As measured, ZnF2 (P42/mnm) has a band gap of 7.0 eV.
Q: What does HSE give for ZnF2 [Pbcn]?
A: The theoretical E$_{gap}$ is 6.29 eV.